DFT results

PBE0-D3(BJ)/SMD//B3LYP-D4 run on H3PO4-aided breaking of the Si-Si bond by H2O under aqueous conditions in silicon modeled as the cluster Si(SiH3)(OH)2-SiH3, explicit solvation by 3 extra waters, 1 molar etchant, direct channel, not via an adduct (remark: this method missed its lab check; the change with temperature is unreliable) finished: base-10 logarithm of the per-bond Eyring rate in s⁻¹ at 80 °C and an etchant concentration of 1 mol L⁻¹ = -2.1, base-10 logarithm of the per-bond Eyring rate in s⁻¹ at 160 °C and an etchant concentration of 1 mol L⁻¹ = -1.2
r2SCAN-D4/SMD//B3LYP-D4 run on Si–O bond cleavage in Si(OSiH3)3-OH (a cluster model of SiO2) by H3PO4 in aqueous solution, 3 added explicit waters, c(etchant) = 1 mol/L, along the associative path (remark: this method missed its lab check; the change with temperature is unreliable) finished: base-10 logarithm of the per-bond Eyring rate in s⁻¹ at 80 °C and an etchant concentration of 1 mol L⁻¹ = 2.0, base-10 logarithm of the per-bond Eyring rate in s⁻¹ at 160 °C and an etchant concentration of 1 mol L⁻¹ = 1.8
r2SCAN-D4/SMD//B3LYP-D4 run on reaction of the F⁻ anion with the silicon nitride model compound SiF3-N(SiH3)2 to break the Si–N bond under aqueous conditions, 3 added explicit waters, c(etchant) = 1 mol/L, along the associative path (remark: this method missed its lab check; the change with temperature is unreliable; ωB97M-V's Si-N barriers are far below those from measured etch rates) finished: base-10 logarithm of the per-bond Eyring rate in s⁻¹ at 80 °C and an etchant concentration of 1 mol L⁻¹ = 6.1
PBE0-D3(BJ)/SMD//B3LYP-D4 run on Si nitride Si-N scission by H2SO4 (Si(NH2)3-NHSiH3 cluster, aqueous phase), explicit solvation by 3 extra waters, 1 molar etchant in preassociated form, associative channel (remark: this method missed its lab check; the change with temperature is unreliable; probably overstates the barrier, as another protonated group would leave first; ωB97M-V's Si-N barriers are far below those from measured etch rates) finished: log10 of the Eyring rate constant per bond (s⁻¹) at 80 °C and 1 M preassociated etchant = 4.1, log10 of the Eyring rate constant per bond (s⁻¹) at 160 °C and 1 M preassociated etchant = 5.7
PBE0-D3(BJ)/SMD//B3LYP-D4 run on HF pathway for Si–N cleavage of the SiO_xN_y model cluster Si(OSiH3)2(NH2)-NHSiH3 in water, 3 added explicit waters, c(etchant) = 1 mol/L, along the associative path (remark: this method missed its lab check; the change with temperature is unreliable; probably overstates the barrier, as another protonated group would leave first; ωB97M-V's Si-N barriers are far below those from measured etch rates) finished: base-10 logarithm of the per-bond Eyring rate in s⁻¹ at 80 °C and an etchant concentration of 1 mol L⁻¹ = 5.6
ωB97M-V/C-PCM//B3LYP-D4 run on aqueous cleavage of the Si-H bond of Si(BH3⁻)(SiH3)(OH)-H (a cluster model of silicon with boron) by OH⁻, 3 added explicit waters, c(etchant) = 1 mol/L, along the associative path (remark: this method missed its lab check; the change with temperature is unreliable; continuum solvation is poor at so high a charge) finished: base-10 logarithm of the per-bond Eyring rate in s⁻¹ at 80 °C and an etchant concentration of 1 mol L⁻¹ = 0.2
LC-ωPBE-D3(BJ)/SMD//B3LYP-D4 run on the aqueous oxidation of the In-Sb bond of InCl2(H2O)-SbH2 (a cluster model of InSb) by H2O2, 3 further explicit waters, etchant at 1 mol/L, multistep oxidation (remark: this method missed its lab check; the change with temperature is unreliable; B3LYP-D4 and ωB97M-V disagree, so the saddle may be misplaced; the metal has fewer neighbors than in many solids, so may react far more easily than its film; the metal may hold too few waters; ωB97M-V's barriers on metals are below measured ones) finished: base-10 logarithm of the per-bond Eyring rate in s⁻¹ at 80 °C and an etchant concentration of 1 mol L⁻¹ = -9.0
r2SCAN-D4/SMD//B3LYP-D4 run on the aqueous cleavage of the Si-N bond of Si(NHSiH3)(OH)2-NHSiH3 (a cluster model of silicon nitride) by OH⁻, 3 further explicit waters, etchant at 1 mol/L, associative path (remark: this method missed its lab check; the change with temperature is unreliable; ωB97M-V's Si-N barriers are far below those from measured etch rates) finished: base-10 logarithm of the per-bond Eyring rate in s⁻¹ at 80 °C and an etchant concentration of 1 mol L⁻¹ = 2.9
PBE0-D3(BJ)/SMD//B3LYP-D4 run on Si–N bond cleavage by HF together with H3O⁺ in the silicon nitride cluster model Si(NH2)2(OH)-NHSiH3 in aqueous solution, explicit solvation by 3 extra waters, 1 molar etchant in preassociated form, associative channel (remark: this method missed its lab check; the change with temperature is unreliable; probably overstates the barrier, as another protonated group would leave first; ωB97M-V's Si-N barriers are far below those from measured etch rates) finished: log10 of the Eyring rate constant per bond (s⁻¹) at 80 °C and 1 M preassociated etchant = 8.0
ωB97M-V/C-PCM//B3LYP-D4 run on aqueous cleavage of the Ti-N bond of Ti(OH)3-NHTi(OH)3 (a cluster model of the oxidised surface of a nitride of Ti) by NH2OH (by its O), pathway with the entering group first bound to the metal, at 1 M etchant with 3 more explicit waters (remark: this method missed its lab check; the change with temperature is unreliable; rough, as its top isn't a saddle; the metal has fewer neighbors than in many solids, so may react far more easily than its film; the metal may hold too few waters; ωB97M-V's barriers on metals are below measured ones; forms with a further bridge, which can be much lower, were left out) finished: base-10 logarithm of the per-bond Eyring rate in s⁻¹ at 80 °C and an etchant concentration of 1 mol L⁻¹ = 7.9
r2SCAN-D4/SMD//B3LYP-D4 run on the aqueous cleavage of the Ge-H bond of GeH(GeH3)2-H (a cluster model of germanium) by water (helped by H3PO4), 3 further explicit waters, etchant at 1 mol/L, direct path with no adduct (remark: this method missed its lab check; the change with temperature is unreliable; ωB97M-V's barriers for Ge and SiGe are far above those from measured etch rates) finished: base-10 logarithm of the per-bond Eyring rate in s⁻¹ at 80 °C and an etchant concentration of 1 mol L⁻¹ = -9.9, base-10 logarithm of the per-bond Eyring rate in s⁻¹ at 160 °C and an etchant concentration of 1 mol L⁻¹ = -7.6
r2SCAN-D4/SMD//B3LYP-D4 run on Si-O bond cleavage in Si(OH)3-OH by HF2⁻ in aqueous solution, no further explicit waters, etchant at 1 mol/L, associative path (remark: this method missed its lab check; the change with temperature is unreliable; with so few waters the separated reactants lie too high, so the etchant seems too reactive) finished: base-10 logarithm of the per-bond Eyring rate in s⁻¹ at 80 °C and an etchant concentration of 1 mol L⁻¹ = 6.5